DFT results

Within HSE06, Cr6SnSi (P-3) (remark: doubtful: it includes the strain energy of another functional's geometry) is found to have a formation energy per atom of 0.8 eV/atom.

Within HSE06, rhombohedral Nb5C4N (R-3m, no. 166) is found to have a formation energy per atom of -0.8 eV/atom.

Within optB88-vdW, tetragonal SrPbTe2 (P4/mmm, no. 123) is found to have a formation energy per atom of -1.2 eV/atom.

Within PBEsol, monoclinic Ag8Bi2Sb (C2/m, no. 12) is found to have a formation energy per atom of 0.1 eV/atom.

monoclinic Al6As5Sb (Pm, no. 6) was studied in LDA, where its formation energy per atom equals -0.4 eV/atom.

orthorhombic Cu5CoPd3Pt (Pmm2, no. 25) was studied in HSE06 (remark: doubtful: it includes the strain energy of another functional's geometry), where its formation energy per atom equals -0.1 eV/atom.

Ti3NbMn4 (C2/m) was studied in PET-OMat-S (machine-learned potential), where its formation energy per atom equals -0.3 eV/atom.

Au2B2S2TeSe (C2) was studied in AM05 (remark: doubtful: it includes the strain energy of another functional's geometry), where its formation energy per atom equals 0.0 eV/atom.

Ga2SbBi (P-4m2) was studied in PBEsol, where its formation energy per atom equals 0.0 eV/atom.

Within HSE06, tetragonal Mo4Pt5Pd (P4/mmm, no. 123) is found to have a formation energy per atom of -0.3 eV/atom.

Within PET-OMAD-S+D3(BJ) (machine-learned potential), orthorhombic Al8P7As (Fmm2, no. 42) is found to have a formation energy per atom of -0.5 eV/atom.

Within PBEsol, monoclinic Bi3RuMn2O9 (C2/m, no. 12) is found to have a formation energy per atom of -1.2 eV/atom.

hexagonal Hf3Pt2CoAl3 (P-62m, no. 189) was studied in SevenNet-l3i5 (machine-learned potential), where its formation energy per atom equals -0.9 eV/atom.

Within HSE06, tetragonal La2Rh4FeBi3 (P-4m2, no. 115) (remark: not the ground state) is found to have a formation energy per atom of -0.7 eV/atom.

Y2Pt10Al3Ga (Amm2) was studied in PBEsol, where its formation energy per atom equals -1.0 eV/atom.

Within LDA, cubic Zr4Ag3Pd5Sn4 (P-43m, no. 215) (remark: doubtful: it includes the strain energy of another functional's geometry) is found to have a formation energy per atom of -0.5 eV/atom.

tetragonal Sr4PBiSe (I4mm, no. 107) was studied in PBEsol, where its formation energy per atom equals -1.0 eV/atom.

Within PBEsol, tetragonal BeAg2GeS4 (I-4, no. 82) is found to have a formation energy per atom of -0.5 eV/atom.

Within BLYP, trigonal Cu5Co7 (P3m1, no. 156) (remark: doubtful: it includes the strain energy of another functional's geometry) is found to have a formation energy per atom of 0.1 eV/atom.

cubic Cs2MnI6 (Fm-3m, no. 225) was studied in HSE06 (remark: doubtful: it includes the strain energy of another functional's geometry), where its formation energy per atom equals -1.1 eV/atom.

trigonal Fe9Al2Pt (P-3m1, no. 164) was studied in HSE06, where its formation energy per atom equals -0.2 eV/atom.

trigonal La2Pd6In (P-3m1, no. 164) was studied in SOGGA, where its formation energy per atom equals -0.7 eV/atom.

tetragonal TaMnRh6 (P4/mmm, no. 123) was studied in r2SCAN, where its formation energy per atom equals -0.4 eV/atom.

Within LDA, tetragonal tin diselenide (I4/mcm, no. 140) is found to have a formation energy per atom of -0.2 eV/atom. In the lab, SnSe2 (P-3m1) shows a formation enthalpy of -124.7 kJ/mol (298 K).